Task: estimate the HSE06 (with PBE's spin-orbit coupling added) result for Hg₃Tl₂Se₄ [C2/c, #15] (gap: HSE06, wavelength: 589, thickness: 500).
Answer: calculated difference between the minimum direct and fundamental band gaps including spin–orbit coupling 0.13 eV

Task: estimate the HSE06 (with PBE's spin-orbit coupling added) result for LuNaO₂ [I4₁/amd, #141] (gap: HSE06, wavelength: 589, thickness: 500).
Answer: calculated difference between the minimum direct and fundamental band gaps including spin–orbit coupling 0.00 eV